DFT results

compound, symmetry, case, method, calculated band gap [eV], lab value
CdHgZn2S4, Aem2, -, PBE0-1/3, 3.38, -
YNiLi, Pmma, -, TM, 0.00, -
WC-type TaN, -, under biaxial strain of -3.6% in the (10-10) plane, revTPSS, 0.00, "unstrained TaN (ε, hexagonal, P-62m): band gap = 0 eV (a metal, no gap)"
In₂GeF₄, #139, -, evGW0@r2SCAN, 1.90, -
NbW₃Mo, #42, P = 6 GPa, MS-PBEl, 0.00, -
MgCd4STe4, I-4m2, -, HSE06 hybrid DFT, 1.84, -
Ta₄MoSi₃C₈, #156, -, HSE06 hybrid DFT, 0.00, -
K₂SnHfSe₄, #74, -, HSE06 hybrid DFT, 0.94, -
CaCrIrGe₂, #119, -, PBEsol+DMFT, 0.00, -
Cu2ZnSiTe4, Aem2, -, vdW-DF2, 0.00, "Cu2ZnSiTe4 (stannite, I-42m): band gap = 1.47 eV (300 K, direct)"
Ag₂ZnSnS₂Te₂, #42, -, HSE06 hybrid DFT, 0.18, -
AlGaP₂Te₄Se₄, #1, "ε_[100] = +0.5%, uniaxial", GLLB-SC, 1.60, -
CsMnCl₃, #221, under biaxial strain of -1.5% in the (001) plane, DFT-LDA, 2.13, -
Ga₂Al₅P₇, #160, "uniaxial ε_[11-20] = +2%, ε⊥ = 0", HSE06 hybrid DFT, 2.15, -
TiGaH₆, #166, -, r2SCAN meta-GGA, 0.00, -
Sb₂Ga₂Se₃Te₃, #10, -, r2SCAN+D4, 0.00, -
Ag3CuBr8, R-3m, at 1 GPa, PBEsol+DMFT, 0.00, -
Mg₂SnGeS₆, #146, -, MGGAC, 2.01, -
Cs₂SiF₆, #225, at the lattice parameters of Cs₂GeF₆, HISS, 10.28, -
Hg3BeS2Se2, Cmm2, -, HSE06 hybrid DFT, 1.01, -
PdCu₄Mg₃Zn, #42, -, HSE06 hybrid DFT, 0.00, -
Zr₂SiC, #194, at the lattice parameters of Nb₂SiC, rVV10, 0.00, -
Mg3Pd4Cd2, P-3m1, on the lattice of Mg3Pd4In2, HSE06 hybrid DFT, 0.00, -
Ca2I3Br, P-3m1, -, optB88-vdW, 2.64, -